DFT results

r2SCAN predicts that an O atom (of a hydroxyl; neighbours In at 2.14 Å (which has 5 O), In at 2.27 Å (6 O), In at 2.42 Å (6 O); H at 1.015 Å; 1.02 Å from the defect) at interstitial H (charge +1; as a hydroxyl; nearest metals In at 2.5 Å, In at 2.6 Å, In at 2.7 Å, In at 2.8 Å and In at 2.9 Å) in glassy In2O3 (remark: not checked against measurements; a learned potential made the glass; without the cell's charged background, about 0.2 eV higher per unit of positive charge; with the core hole its sign may differ) has an initial-state O 1s binding-energy shift (relative to its element's mean in the defect-free film) of 1.13 eV and an initial-state O 1s binding-energy shift (relative to the same atom without the defect) of 1.17 eV.
LDA gives polar orthorhombic (Pca21) HfO2 with La on 3.12% of the cation sites and V on 3.12% of the cation sites (stress-free, one quasi-random Hf30LaVO64 cell, uniform polarization reversal through the tetragonal structure) (remark: the same calculation in r2SCAN+rVV10 missed its lab check; the tetragonal structure is distorted; real films switch at far lower fields) an intrinsic coercive field from the path's steepest slope (forward) of 18.1 MV/cm and an intrinsic coercive field from the path's steepest slope (backward) of 14.6 MV/cm.
RPBE on r2SCAN geometries predicts that Zn migration by the vacancy mechanism in NbAl3 (space group I4/mmm) (on Al's site, paired with a vacancy of Al) (remark: the same calculation in r2SCAN missed its lab check) has an activation energy of diffusion at a fixed vacancy concentration of 1.10 eV.
HSE06 ΔSCF on r2SCAN geometries gives an O atom (neighbours Ga at 1.88 Å (which has 4 O), Ga at 1.96 Å (4 O), Zn at 2.15 Å (3 O), In at 2.16 Å (5 O); 2.33 Å from the defect) at an O vacancy (charge 0; the missing O was bonded to 2 In, 1 Ga and 1 Zn; nearest metals Zn at 1.7 Å, Ga at 2.0 Å, In at 2.4 Å, In at 2.6 Å and Ga at 3.2 Å) in a-In–Ga–Zn–O with cation ratio In:Ga:Zn = 4:1:1 (remark: not checked against measurements; a learned potential made the glass) a core-level O 1s binding-energy shift (relative to its element's mean in the defect-free film) of 1.28 eV.
rev-vdW-DF2 on r2SCAN+rVV10 geometries predicts that the reaction Si-OH + H2S → Si-SH + H2O of one molecule with one Si-OH bond in a-SiO2 with OH:Si = 1:6 (Si36O75H6 cell) (minimum from a search over such bonds) (remark: the same calculation in r2SCAN+rVV10 missed its lab check on reaction energies; the glass is a bond-switching model) has a reaction energy (from the free gas and the empty glass, with the by-product removed to the gas, negative if favourable) of 0.45 eV.
HSE06 ΔSCF on r2SCAN+rVV10 geometries predicts that a C atom (in C3H9Si; bonded to 3 H and Si; one of 3 alike) of the adsorbed product of the step O-H* + SiMe3(NMe2) → O-SiMe3* + HNMe2 on hydroxylated hexagonal (wurtzite) ZnO(10-10) with terminal OH at 3.0, bridging OH at 3.0 and H2O at 3.0 per nm² (areal coverage of 0.75 per square nanometer) (remark: its lab check passed, but had no case like this; the product may have lower forms) has a core-level C 1s binding energy (from the vacuum level of the adsorbate-free surface, calibrated to one measured line) of 288.72 eV.
r2SCAN+rVV10 on r2SCAN geometries gives cleavage fracture on (111) planes in InP (indium monophosphide) (space group #216) (complementary In- and P-terminated surfaces, initial interplanar distance 2.56 Å at the cleavage plane) (remark: not checked against measurements) a peak traction (in rigid separation, estimated at r2SCAN's peak opening) of 16.3 GPa.
r2SCAN predicts that a Ga atom (bonded to 4 O and 1 H; to 4 O without the defect; 1.69 Å from the defect) at interstitial H (charge -1; as H on metal; nearest metals Zn at 1.7 Å, Ga at 1.7 Å, Ga at 2.8 Å, Ga at 3.0 Å and Ga at 3.4 Å) in Ga-Zn-O in the amorphous phase (Ga:Zn at. ratio 2:1) (remark: such values missed their lab check; a learned potential made the glass; usually not the lowest form at this charge) has a quadrupole coupling C_Q of ⁷¹Ga of 14.2 MHz and a field-gradient asymmetry η of 0.13.